Computed values

According to PW91, a neutral vacant Cu site (VCu) in copper chromium oxide CuCrO2 (C2/m) (32-atom cell, chemical potentials of the pure elements) (remark: doubtful: it includes the strain energy of another functional's geometry) has a formation enthalpy of 0.68 eV.
According to WC, a neutral O interstitial in Ba2LaNbO6 (C2/m) (30-atom cell, from the pure elements) (remark: doubtful: it includes the strain energy of another functional's geometry) has a formation enthalpy of 0.08 eV.
According to SevenNet-0 (machine-learned potential), a neutral vacant Ba site (VBa) in barium bismuth tantalum oxide Ba2BiTaO6 (I4/m) (30-atom cell, chemical potentials of the pure elements) has a formation enthalpy of 6.17 eV.
At the SevenNet-0 (machine-learned potential) level, a neutral vacant Ge site (VGe) (site 1 of 2) in Ge3Si3N8 (C2) (28-atom cell, chemical potentials of the pure elements) shows a formation enthalpy of 8.25 eV.
At the DFT-PBE level, a neutral vacant O site (VO) (3-fold site) in SnSiO4 (P-421m) (24-atom cell, chemical potentials of the pure elements) (remark: doubtful: it includes the strain energy of another functional's geometry) shows a formation enthalpy of 3.62 eV.
At the PW91 level, neutral antisite Zr on the Mo sublattice (ZrMo) in zirconium molybdenum nitride ZrMoN2 (P-6m2) (36-atom cell, chemical potentials of the pure elements) (remark: doubtful: it includes the strain energy of another functional's geometry) shows a formation enthalpy of -2.54 eV.
At the PBE+D3(BJ) level, a neutral vacant S site (VS) (site 3 of 3) in Mo4Se5S3 (Cm) (24-atom cell, chemical potentials of the pure elements) shows a formation enthalpy of 3.50 eV.
At the PET-OMAD-S+D3(BJ) (machine-learned potential) level, a neutral vacant Se site (VSe) (site 2 of 3) in In4Se3S (P3m1) (32-atom cell, chemical potentials of the pure elements) shows a formation enthalpy of 2.26 eV.
According to optB88-vdW, a neutral vacant S site (VS) (site 1 of 3) in Zr2S3Te (P3m1) (24-atom cell, chemical potentials of the pure elements) (remark: doubtful: it includes the strain energy of another functional's geometry) has a formation enthalpy of 4.16 eV.
According to MACE-MPA-0 (machine-learned potential), a neutral vacant Ti site (VTi) (site 3 of 3) in Ti4GeSi7 (C2) (24-atom cell, chemical potentials of the pure elements) has a formation enthalpy of 3.39 eV.
At the DFT-PBE level, neutral antisite Si on the Ti sublattice (SiTi) in titanium cobalt nickel silicide Ti2CoNiSi8 (Cmmm) (24-atom cell, chemical potentials of the pure elements) shows a formation enthalpy of 3.54 eV.
According to DFT-r2SCAN, a neutral vacant Si site (VSi) in B20 MnSi (32-site supercell, μ_Mn at the Mn-rich limit) has a formation enthalpy of 1.44 eV.